crystal & space group & system & theory & remark & average defect scattering rate of 1.5 THz phonons from mass contrast alone [ns⁻¹] \\
\hline
IGZO & R3m & As at the Ga position, modeled as ordered, q = +2 defects at 1E20/cm³, no phonon scattering by electrons or holes & HSE06 (partly with r²SCAN force constants) + T-matrix and Boltzmann transport & the same calculation in r2SCAN missed its lab check on dopants that give free carriers; the real, disordered material conducts heat much less well & 0.0029 \\